DFT results

MgRhGe (space group P4/nmm) was studied in DFT-PBEsol, where its magnetic moment per atom equals 0.00 μB per atom.
Within r²SCAN+U fit to orders, Monte Carlo, cubic perovskite TlNiF3 is found to have a Néel temperature TN from a fit to the energies of magnetic orderings of 160 K.
Within DFT (r2SCAN), Sr2CdZrO5 (space group Ima2) is found to have a formation energy of -2.89 eV atom⁻¹.
Experiment gives DyI3 (R-3) a formation enthalpy of -607 kJ/mol (298 K). DyI3 (space group Cmcm) was studied in rev-vdW-DF2, where its formation energy equals -1.39 eV atom⁻¹.